DFT results

r²SCAN predicts that TiNb3B4 (Cm) has a lowest zone-centre optic mode frequency (negative when imaginary) of 230.9 1/cm.
HSEsol gives BeZn2Te3 (P3m1) (pressure: 0.5 GPa) a lowest zone-centre optic mode frequency (negative when imaginary) of 41.15 1/cm.